First-principles data

With r²SCAN, we obtain for Cu5Si in P-62m a temperature coefficient of resistance (TCR) at 300 K of 0.37 % per K, a volume resistivity at 77 K of 0.97 μΩ cm, a lowest 8 nm nanowire resistivity among the three axes at 300 K of 11 μΩ cm, a current-weighted MFP at 300 K of 13 nm, a Drude scattering time τ at 300 K of 14 fs and a Wiedemann–Franz electronic thermal conductivity at 300 K of 110 W/m-K.
With r²SCAN, we obtain for ZrSiSe in P4/nmm a temperature coefficient of resistance (TCR) at 300 K of 0.40 % per K, a volume resistivity at 77 K of 2.1 μΩ cm, a lowest 8 nm nanowire resistivity among the three axes at 300 K of 96 μΩ cm, a current-weighted MFP at 300 K of 39 nm, a Drude scattering time τ at 300 K of 55 fs and a Wiedemann–Franz electronic thermal conductivity at 300 K of 34 W/m-K.
With r²SCAN, we obtain for D019 MoRh3 in P63/mmc, hexagonal a temperature coefficient of resistance (TCR) at 300 K of 0.37 % per K, a volume resistivity at 77 K of 2.4 μΩ cm, a lowest 8 nm nanowire resistivity among the three axes at 300 K of 27 μΩ cm, a current-weighted MFP at 300 K of 6.2 nm, a Drude scattering time τ at 300 K of 10 fs and a Wiedemann–Franz electronic thermal conductivity at 300 K of 37 W/m-K.
With r²SCAN, we obtain for Hf3N in P6322, hexagonal a temperature coefficient of resistance (TCR) at 300 K of 0.36 % per K, a volume resistivity at 77 K of 13 μΩ cm, a lowest 8 nm nanowire resistivity among the three axes at 300 K of 61 μΩ cm, a current-weighted MFP at 300 K of 7.1 nm, a Drude scattering time τ at 300 K of 16 fs and a Wiedemann–Franz electronic thermal conductivity at 300 K of 10 W/m-K.
Calculations on YbMgGa4 in P-6m2, hexagonal with r²SCAN yield a temperature coefficient of resistance (TCR) at 300 K of 0.36 % per K, a volume resistivity at 77 K of 4.1 μΩ cm, a lowest 8 nm nanowire resistivity among the three axes at 300 K of 44 μΩ cm, a current-weighted MFP at 300 K of 16 nm, a Drude scattering time τ at 300 K of 23 fs and a Wiedemann–Franz electronic thermal conductivity at 300 K of 32 W/m-K.
With r²SCAN, we obtain for ScRuGe in P-62m a temperature coefficient of resistance (TCR) at 300 K of 0.36 % per K, a volume resistivity at 77 K of 13 μΩ cm, a lowest 8 nm nanowire resistivity among the three axes at 300 K of 30 μΩ cm, a current-weighted MFP at 300 K of 3.8 nm, a Drude scattering time τ at 300 K of 7.7 fs and a Wiedemann–Franz electronic thermal conductivity at 300 K of 9.5 W/m-K.
With r²SCAN, we obtain for ScAu4 in I4/m a temperature coefficient of resistance (TCR) at 300 K of 0.35 % per K, a volume resistivity at 77 K of 2.2 μΩ cm, a lowest 8 nm nanowire resistivity among the three axes at 300 K of 27 μΩ cm, a current-weighted MFP at 300 K of 16 nm, a Drude scattering time τ at 300 K of 19 fs and a Wiedemann–Franz electronic thermal conductivity at 300 K of 66 W/m-K.
With r²SCAN, we obtain for ZrRhGe in Pnma, orthorhombic a temperature coefficient of resistance (TCR) at 300 K of 0.36 % per K, a volume resistivity at 77 K of 13 μΩ cm, a lowest 8 nm nanowire resistivity among the three axes at 300 K of 83 μΩ cm, a current-weighted MFP at 300 K of 2.2 nm, a Drude scattering time τ at 300 K of 6.5 fs and a Wiedemann–Franz electronic thermal conductivity at 300 K of 9.1 W/m-K.
With PBEsol+SOC, we obtain for Cr3Si-type Mo3Os a temperature coefficient of resistance (TCR) at 300 K of 0.36 % per K, a volume resistivity at 77 K of 13 μΩ cm, a lowest 8 nm nanowire resistivity among the three axes at 300 K of 81 μΩ cm, a current-weighted MFP at 300 K of 1.3 nm, a Drude scattering time τ at 300 K of 3.0 fs and a Wiedemann–Franz electronic thermal conductivity at 300 K of 9.8 W/m-K.
With r²SCAN, we obtain for IrAl3 in P63/mmc, hexagonal a temperature coefficient of resistance (TCR) at 300 K of 0.37 % per K, a volume resistivity at 77 K of 4.1 μΩ cm, a lowest 8 nm nanowire resistivity among the three axes at 300 K of 74 μΩ cm, a current-weighted MFP at 300 K of 20 nm, a Drude scattering time τ at 300 K of 16 fs and a Wiedemann–Franz electronic thermal conductivity at 300 K of 28 W/m-K.
Calculations on Fe3Al2Si4 in Cmcm, orthorhombic with r²SCAN yield a temperature coefficient of resistance (TCR) at 300 K of 0.41 % per K, a volume resistivity at 77 K of 1.6 μΩ cm, a lowest 8 nm nanowire resistivity among the three axes at 300 K of 9.7 μΩ cm, a current-weighted MFP at 300 K of 13 nm, a Drude scattering time τ at 300 K of 26 fs and a Wiedemann–Franz electronic thermal conductivity at 300 K of 40 W/m-K.
Calculations on Ta4AlC3 MAX phase with r²SCAN yield a temperature coefficient of resistance (TCR) at 300 K of 0.41 % per K, a volume resistivity at 77 K of 6.5 μΩ cm, a lowest 8 nm nanowire resistivity among the three axes at 300 K of 61 μΩ cm, a current-weighted MFP at 300 K of 3.8 nm, a Drude scattering time τ at 300 K of 8.0 fs and a Wiedemann–Franz electronic thermal conductivity at 300 K of 15 W/m-K.
Calculations on Zr5GeSb3 in P63/mcm with PBEsol+SOC yield a temperature coefficient of resistance (TCR) at 300 K of 0.36 % per K, a volume resistivity at 77 K of 9.5 μΩ cm, a lowest 8 nm nanowire resistivity among the three axes at 300 K of 66 μΩ cm, a current-weighted MFP at 300 K of 4.9 nm, a Drude scattering time τ at 300 K of 12 fs and a Wiedemann–Franz electronic thermal conductivity at 300 K of 12 W/m-K.
With r²SCAN, we obtain for ZrGa in I41/amd, tetragonal a temperature coefficient of resistance (TCR) at 300 K of 0.36 % per K, a volume resistivity at 77 K of 4.9 μΩ cm, a lowest 8 nm nanowire resistivity among the three axes at 300 K of 43 μΩ cm, a current-weighted MFP at 300 K of 6.7 nm, a Drude scattering time τ at 300 K of 14 fs and a Wiedemann–Franz electronic thermal conductivity at 300 K of 23 W/m-K.
Calculations on Ta2V3Si in P63/mmc with PBEsol+SOC yield a temperature coefficient of resistance (TCR) at 300 K of 0.38 % per K, a volume resistivity at 77 K of 8.7 μΩ cm, a lowest 8 nm nanowire resistivity among the three axes at 300 K of 61 μΩ cm, a current-weighted MFP at 300 K of 2.1 nm, a Drude scattering time τ at 300 K of 6.3 fs and a Wiedemann–Franz electronic thermal conductivity at 300 K of 11 W/m-K.
With r²SCAN, we obtain for Ti5Al2C3 MAX phase a temperature coefficient of resistance (TCR) at 300 K of 0.45 % per K, a volume resistivity at 77 K of 0.96 μΩ cm, a lowest 8 nm nanowire resistivity among the three axes at 300 K of 21 μΩ cm, a current-weighted MFP at 300 K of 12 nm, a Drude scattering time τ at 300 K of 26 fs and a Wiedemann–Franz electronic thermal conductivity at 300 K of 46 W/m-K.
With r²SCAN, we obtain for YMgRh in Pnma a temperature coefficient of resistance (TCR) at 300 K of 0.35 % per K, a volume resistivity at 77 K of 4.6 μΩ cm, a lowest 8 nm nanowire resistivity among the three axes at 300 K of 33 μΩ cm, a current-weighted MFP at 300 K of 8.1 nm, a Drude scattering time τ at 300 K of 14 fs and a Wiedemann–Franz electronic thermal conductivity at 300 K of 29 W/m-K.
Calculations on MgAg2Cd in Fm-3m, cubic with r²SCAN yield a temperature coefficient of resistance (TCR) at 300 K of 0.35 % per K, a volume resistivity at 77 K of 0.94 μΩ cm, a lowest 8 nm nanowire resistivity among the three axes at 300 K of 15 μΩ cm, a current-weighted MFP at 300 K of 22 nm, a Drude scattering time τ at 300 K of 14 fs and a Wiedemann–Franz electronic thermal conductivity at 300 K of 160 W/m-K.
Calculations on Heusler YAu2In in Fm-3m, cubic with PBEsol+SOC yield a temperature coefficient of resistance (TCR) at 300 K of 0.34 % per K, a volume resistivity at 77 K of 6.2 μΩ cm, a lowest 8 nm nanowire resistivity among the three axes at 300 K of 39 μΩ cm, a current-weighted MFP at 300 K of 4.8 nm, a Drude scattering time τ at 300 K of 5.0 fs and a Wiedemann–Franz electronic thermal conductivity at 300 K of 28 W/m-K.
With r²SCAN, we obtain for LiCaPb in P-6m2, hexagonal a temperature coefficient of resistance (TCR) at 300 K of 0.36 % per K, a volume resistivity at 77 K of 10 μΩ cm, a lowest 8 nm nanowire resistivity among the three axes at 300 K of 83 μΩ cm, a current-weighted MFP at 300 K of 8.1 nm, a Drude scattering time τ at 300 K of 13 fs and a Wiedemann–Franz electronic thermal conductivity at 300 K of 14 W/m-K.
Calculations on Rh3Zn2Sn in P-3m1, trigonal with r²SCAN yield a temperature coefficient of resistance (TCR) at 300 K of 0.36 % per K, a volume resistivity at 77 K of 0.76 μΩ cm, a lowest 8 nm nanowire resistivity among the three axes at 300 K of 22 μΩ cm, a current-weighted MFP at 300 K of 47 nm, a Drude scattering time τ at 300 K of 50 fs and a Wiedemann–Franz electronic thermal conductivity at 300 K of 160 W/m-K.
Calculations on TiGeSb in P4/nmm, tetragonal with r²SCAN yield a temperature coefficient of resistance (TCR) at 300 K of 0.38 % per K, a volume resistivity at 77 K of 3.2 μΩ cm, a lowest 8 nm nanowire resistivity among the three axes at 300 K of 38 μΩ cm, a current-weighted MFP at 300 K of 7.4 nm, a Drude scattering time τ at 300 K of 12 fs and a Wiedemann–Franz electronic thermal conductivity at 300 K of 29 W/m-K.
Calculations on NbCu2 in P6/mmm, hexagonal with r²SCAN yield a temperature coefficient of resistance (TCR) at 300 K of 0.37 % per K, a volume resistivity at 77 K of 1.2 μΩ cm, a lowest 8 nm nanowire resistivity among the three axes at 300 K of 5.2 μΩ cm, a current-weighted MFP at 300 K of 15 nm, a Drude scattering time τ at 300 K of 22 fs and a Wiedemann–Franz electronic thermal conductivity at 300 K of 77 W/m-K.
Calculations on MgAgZn4 in F-43m, cubic with r²SCAN yield a temperature coefficient of resistance (TCR) at 300 K of 0.35 % per K, a volume resistivity at 77 K of 2.0 μΩ cm, a lowest 8 nm nanowire resistivity among the three axes at 300 K of 26 μΩ cm, a current-weighted MFP at 300 K of 13 nm, a Drude scattering time τ at 300 K of 11 fs and a Wiedemann–Franz electronic thermal conductivity at 300 K of 66 W/m-K.